Simulation summary

tetragonal Zr2InZn (space group P4/mmm, #123) by SG4 (remark: without LO-TO splitting) → highest Γ-point phonon frequency 203 cm^-1
orthorhombic CaVO3 (space group Cmcm, #63) by PET-OMat-S (machine-learned potential) (remark: without LO-TO splitting) → highest Γ-point phonon frequency 900 cm^-1
trigonal ZrSn2S4Se2 (space group P3m1, #156), at 4 GPa by rVV10 (remark: without LO-TO splitting) → highest Γ-point phonon frequency 337 cm^-1
tetragonal In6P5As (space group P-4m2, #115) by GFN1-xTB (tight binding) (remark: without LO-TO splitting) → highest Γ-point phonon frequency 354 cm^-1
ZnGeO3 (space group Pmma) by r2SCAN+rVV10 (remark: without LO-TO splitting) → highest Γ-point phonon frequency 870 cm^-1
tetragonal Y5In (space group P4/mmm, #123) by r²SCAN (remark: without LO-TO splitting) → highest Γ-point phonon frequency 145 cm^-1
tetragonal La2Mn2O3Te2 (space group I4/mmm, #139), with the lattice vectors of La2Mn2O3Se2 by HSE06 (remark: without LO-TO splitting) → highest Γ-point phonon frequency 462 cm^-1
rhombohedral ordered Cd0.25Zn0.75Se (space group R3m, #160), (11-20) plane strained biaxially by +1.2% by Stillinger-Weber (force field) (remark: without LO-TO splitting) → highest Γ-point phonon frequency 325 cm^-1